Calculated properties

1. GeSe, freestanding sheet, +3% in-plane biaxial strain: RPBE (remark: doubtful: it relaxed to a cell whose proportions differ from the given one's by over 8%) lowest zone-centre optic mode frequency (negative when imaginary) 71.00 cm⁻¹